DFT results

Crystal, Theory, Common logarithm of the specific contact resistance ρ_c in Ω·cm²
"a-Ti0.50(Si,Ge)0.50/Si0.5Ge0.5 (contact sample 2, dopant: P on Ge, plane 2, site 1, NN: 2 Ge, 2 Si)", "a tunnelling model on r2SCAN (VASP, relaxed)", -9.29
"antimony dopant replacing silicon at site 1 of atomic plane 3 (coordinated by 4 Si) at the interface between silicon and amorphous Ni0.50Si0.50, sample 3", a tunnelling model on HSE06 with spin–orbit coupling, -9.34
"B substituting for Si in atomic layer 1 of the interface between amorphous Ti0.33Si0.67 and Si (site 2, coordinated by 1 Ti and 4 Si, sample 3)", a tunnelling model on HSE06 with spin–orbit coupling, -8.69
"Al for Si in the film (site 4, with 6 Ti, 2 Ge and 2 Si as neighbours) at a contact of amorphous Ti0.62(Si,Ge)0.38 on Si0.5Ge0.5, sample 4", a tunnelling model on HSE06 with spin–orbit coupling, -8.89
"arsenic dopant replacing silicon at site 2 of atomic plane 2 (coordinated by 4 Si) at the interface between silicon and amorphous Mo0.33Si0.67, sample 1", a tunnelling model on HSE06 with spin–orbit coupling, -9.11
"P dopant occupying Si site 8 in the amorphous Ti0.50Si0.50 contact film on Si (wide sample 4, neighboring atoms: 4 Ti and 5 Si)", a tunnelling model on HSE06 with spin–orbit coupling, -9.20
"sample 4 of the a-Ti0.33(Si,Ge)0.67/Si0.5Ge0.5 contact stack with B in place of Si in the amorphous layer (site 7, coordination shell of 4 Ti, 2 Ge and 2 Si)", a tunnelling model on HSE06 with spin–orbit coupling, -8.66
"Ga for Ge in the film (site 15, with 6 Ti, 1 Ge and 1 Si as neighbours) at a contact of amorphous Ti0.50(Si,Ge)0.50 on Si0.5Ge0.5, wide sample 3", a tunnelling model on HSE06 with spin–orbit coupling, -8.82